Simulation summary

According to r2SCAN and r2SCAN+rVV10, the barium tin sulfide BaSnS₂ (space group Pm, #6) has a max. polar LO freq. of 338 cm⁻¹.
According to r2SCAN and r2SCAN+rVV10, Ba2CaSnSe4 (space group P2/m) has a max. polar LO freq. of 213 cm⁻¹.
At the r2SCAN and HSE06 level, the lanthanum silver platinum oxide La₂AgPtO₆ (space group C2/m, #12) shows a max. polar LO freq. of 642 cm⁻¹.
At the r2SCAN and r2SCAN+rVV10 level, C₇H₃N₂O₆Rb (space group C2/c, #15) shows a max. polar LO freq. of 3220 cm⁻¹.
At the r2SCAN level, wurtz-stannite copper zinc silicon sulfide shows a max. polar LO freq. of 540 cm⁻¹.
According to r2SCAN, BaSrPtO3 (space group C2/m) has a max. polar LO freq. of 692 cm⁻¹.
According to r2SCAN+rVV10 and HSE06, 1T-Gd₂CCl₂ has a max. polar LO freq. of 540 cm⁻¹.
According to r2SCAN+U and PBEsol+U, the iron indium oxide FeIn₂O₄ (space group I4₁/amd, #141) has a max. polar LO freq. of 571 cm⁻¹.
According to r2SCAN, Nd3GaO6 (space group Cmc21) has a max. polar LO freq. of 658 cm⁻¹.
According to r2SCAN, the magnesium zinc sulfide MgZnS₂ (space group Pmn2₁, #31) has a max. polar LO freq. of 416 cm⁻¹.
According to r2SCAN and HSE06, CmCl₃ (space group P6₃/m, #176) has a max. polar LO freq. of 231 cm⁻¹.
At the r2SCAN level, BaLu₆Ge₇O₂₄ (space group P2₁/m, #11) shows a max. polar LO freq. of 964 cm⁻¹.
At the PBEsol+U level, YbOBr (ytterbium oxybromide) (space group P4/nmm, #129) shows a max. polar LO freq. of 573 cm⁻¹.
According to r2SCAN and r2SCAN+rVV10, the zirconium tin fluoride ZrSn₂F₈ (space group C2/m, #12) has a max. polar LO freq. of 591 cm⁻¹.
According to r2SCAN+U and HSE06, CaMnB₂O₅ (space group P2₁/c, #14) has a max. polar LO freq. of 1464 cm⁻¹.
At the r2SCAN and r2SCAN+rVV10 level, Rb₂SiAs₂ (space group Ibam, #72) shows a max. polar LO freq. of 401 cm⁻¹.
At the r2SCAN level, Sr(NO₃)₂ (strontium nitrate) (space group Pa-3, #205) shows a max. polar LO freq. of 1480 cm⁻¹.
At the r2SCAN and HSE06 level, the strontium gallium ruthenium oxide Sr₄GaRuO₈ (space group Cmmm, #65) shows a max. polar LO freq. of 750 cm⁻¹.
According to r2SCAN and r2SCAN+rVV10, La4N2TeSe2 (space group C2/m) has a max. polar LO freq. of 571 cm⁻¹.
According to r2SCAN+U and HSE06, the indium iridium vanadium oxide In₇IrVO₈ (space group F-43m, #216) has a max. polar LO freq. of 639 cm⁻¹.
At the r2SCAN level, Tl₃PO₄ (thallium(I) orthophosphate) (space group P6₃, #173) shows a max. polar LO freq. of 1027 cm⁻¹.
At the r2SCAN and r2SCAN+rVV10 level, the cadmium zinc selenide CdZnSe₂ (space group I-42d, #122) shows a max. polar LO freq. of 240 cm⁻¹.
At the r2SCAN level, Lu2WO6 (space group P212121) shows a max. polar LO freq. of 853 cm⁻¹.
According to r2SCAN and r2SCAN+rVV10, AuAsSe (space group Pca2₁, #29) has a max. polar LO freq. of 261 cm⁻¹.